DFT results

Ba₄Cu₄TeSSe₄ (P1̄) was studied in PET-OMat-S+D3(BJ) (machine-learned potential), where its atomic volume equals 25.0 Å³ per atom.
Within r²SCAN, body-centered cubic W is found to have a DOS within ~0.4 eV of E_F of 0.417 states/eV per atom.
Within BEEF-vdW, MgZn₆Ga₂ (Immm) is found to have a DOS within ~0.2 eV of E_F of 0.318 states/eV per atom.
Within GGA-PBEsol, ScWN3 (P21/m) is found to have an atomic volume of 13.8 Å³ per atom.